Computed values

## diamond cubic Si [Fd-3m], Au on Si's site next to interstitial vanadium (V, which isn't a vacancy), charge +1, spin 1/2, about C2v symmetry
r²SCAN on HSE06 geometries results
remark: the ground state is unsure; may be spin-contaminated
net spin on all the Au atoms: -0.24 electrons
net spin on all the Si atoms: -0.71 electrons
net spin on all the V atoms: 1.95 electrons

## 3C-SiC [F-43m], Au on Si's site, 3C polytype, charge +2, spin 1/2, about C3v symmetry
DD-PBE0 on HSE06 geometries results
net spin on all the Au atoms: 0.18 electrons
net spin on all the C atoms: 0.74 electrons
net spin on all the Si atoms: 0.08 electrons